| compound | space group | functional | distance to the next valence band [eV] |
|---|---|---|---|
| Ba6As2PN | P21/c | r2SCAN+rVV10 | 0.00 |
| ordered Rb1.5Na0.5CuP | Pm | r2SCAN+rVV10 | 0.13 |
| C14H19NO3 | P21 | r2SCAN+rVV10 | 0.00 |
| Cs4Au2O | C2/m | r²SCAN | 0.03 |
| CsBaSbF6 | P3 | r²SCAN | 1.77 |
| BaGa2Ge2O8 | P21/c | r²SCAN | 0.00 |
| La2SeS2 | Immm | r2SCAN+rVV10 | 0.12 |
| Rb2UZrO6 | Fm-3m | r²SCAN | 0.00 |
| Rb3Ho2YS6 | C2/m | r2SCAN+rVV10 | 0.00 |
| chalcopyrite MgSnSb2 | - | r2SCAN+rVV10 | 0.01 |
| C9H10AgNO3 | P21 | r2SCAN+rVV10 | 0.25 |
| Ba4OI6 | P63mc | r2SCAN+rVV10 | 0.00 |
| Hf2Pd2GaSb | I-42d | r²SCAN | 0.00 |
| beta-AgBiSe2 | - | r²SCAN | 0.49 |
| C4H12N6NiS2 | P21/c | r2SCAN+rVV10 | 0.00 |
| Rb2CaCdCl6 | Fm-3m | r2SCAN+rVV10 | 0.00 |